Calculated properties

HSE06 hybrid DFT gives substitutional W on an Zn site with added H near the amorphous Al<sub>2</sub>O<sub>3</sub>/amorphous InGaZn<sub>4</sub>O<sub>7</sub> interface (2.7 Å deep in a-InGaZn<sub>4</sub>O<sub>7</sub>, measured from interface 1) (remark: one site in one model) a total spin moment in charge state +4 of 1 μ_B and a maximum on-site spin moment from Hirshfeld partitioning, on W, charge state +4 of 0.77 μ_B.
HSE06 hybrid DFT predicts that near-interface Si_Hf in an a-HfO<sub>2</sub>/a-In<sub>3</sub>GaZn<sub>2</sub>O<sub>8</sub> stack (8-coordinated site (all O) in amorphous HfO<sub>2</sub>, 2.5 Å away from interface 1) (remark: one site in one model) has a total spin moment in charge state +4 of 0.00 μ_B, a length of the shortest bond formed by the Si atom, with O, charge state +4 of 1.592 Å and an IAO charge of the Si atom, charge state +4 of 1.68 e.
HSE06 hybrid DFT gives a near-interface O vacancy in polar-face SiO<sub>2</sub>/4H-SiC interface model 3 (interface 2, 4H-SiC (000-1) (C face)/amorphous SiO<sub>2</sub>, d = 2.3 Å into the SiO<sub>2</sub>, site bonded to 2 Si atoms) (remark: one site in one model) a total spin moment in charge state +2 of 0.00 μ_B and a shortest Si–Si internuclear distance across the vacancy with defect charge q = +2 of 4.10 Å.
HSE06 hybrid DFT predicts that interstitial H near the HfO<sub>2</sub>/In-terminated InAs(001) interface (2.1 Å into the InAs from interface 1, the upper cation-terminated (001) face of InAs against HfO2, bonded to 1 As at charge +1, bonded to 1 In at charge -1) (remark: one site in one model) has a total spin moment in charge state 0 of 1 μ_B, a length of the shortest bond formed by the H atom, with As, charge state 0 of 1.561 Å, an IAO charge of the H atom, charge state 0 of -0.03 e and a maximum on-site spin moment from Hirshfeld partitioning, on In, charge state 0 of 0.26 μ_B.
rev-vdW-DF2 on r2SCAN+rVV10 geometries predicts that a defect-free freestanding 1H-WSe<sub>2</sub> monolayer with one F atom on it (landing-site geometry) has a total spin magnetic moment of 1 μ_B.
HSE06 hybrid DFT predicts that near-interface Mg_Hf in an a-HfO<sub>2</sub>/a-InGaZn<sub>4</sub>O<sub>7</sub> stack (5-coordinated site (all O) in amorphous HfO<sub>2</sub>, 0.7 Å away from interface 1) (remark: one site in one model) has a total spin moment in charge state 0 of 0.00 μ_B, a length of the shortest bond formed by the Mg atom, with O, charge state 0 of 1.941 Å and an IAO charge of the Mg atom, charge state 0 of 1.61 e.
HSE06 hybrid DFT gives H interstitial near the interfaces of HfO<sub>2</sub> on SiO<sub>2</sub> on Si(001) (interface 2, first SiO<sub>2</sub>/HfO<sub>2</sub> contact, site 4.8 Å inside a-HfO<sub>2</sub>, coordinated by 1 O at q = +1, by 3 Hf at q = -1) (remark: one site in one model) a total spin moment in charge state +1 of 0.00 μ_B, a length of the shortest bond formed by the H atom, with O, charge state +1 of 0.979 Å and an IAO charge of the H atom, charge state +1 of 0.38 e.
HSE06 hybrid DFT predicts that interstitial O near the Si<sub>2</sub>N<sub>2</sub>O/Si(001) interface (d = 0.6 Å into Si from interface 2, 2-fold Si coordination for q = 0, 2-fold for q = -2) (remark: one site in one model; the defect moves or rebonds away from this site) has a total spin moment in charge state -1 of 1 μ_B, a length of the shortest bond formed by the O atom, with Si, charge state -1 of 1.662 Å, an IAO charge of the O atom, charge state -1 of -0.92 e and a maximum on-site spin moment from Hirshfeld partitioning, on Si, charge state -1 of 0.48 μ_B.